* La2Sc2Sb2P (I4/mmm): r²SCAN+rVV10 average Bader charge of La 1.37 e, average Bader charge of Sc 1.51 e, average Bader charge of Sb -1.85 e, average Bader charge of P -2.07 e
* yttrium palladium copper silicide Y₂Pd₃CuSi₄ (P4̄m2): r2SCAN average Bader charge of Y 1.77 e, average Bader charge of Pd -1.34 e, average Bader charge of Cu -0.26 e, average Bader charge of Si 0.18 e
* silver manganese tin telluride AgMnSnTe₃ (P2₁/m): r²SCAN+rVV10 average Bader charge of Ag 0.13 e, average Bader charge of Mn 0.94 e, average Bader charge of Sn 0.74 e, average Bader charge of Te -0.60 e
* intermetallic Mg₃Pd₄Au (Pmmm): r2SCAN average Bader charge of Mg 1.59 e, average Bader charge of Pd -1.03 e, average Bader charge of Au -0.63 e